Q: What does PBEsol give for the band of the O-H stretch of hydrogen-bonded OH bonded to two Hf (the 3rd highest in wavenumber of 3 such; one mode per cell) at the reacting site after the step O-H* + TiCl4 → O-TiCl3* + HCl on hydroxylated monoclinic HfO2(-111), with 2.3 terminal OH and 2.3 bridging OH per nm² (1.3 nm² cell) (remark: such values missed their lab check in r2SCAN+rVV10; the product may have lower forms)?
A: The harmonic wavenumber is 2610 cm-1.